Computed values

Task: estimate the SOGGA result for Y4RhNi (C2/c).
Answer: density of states within about 0.4 eV of the Fermi level 1.074 states/eV per atom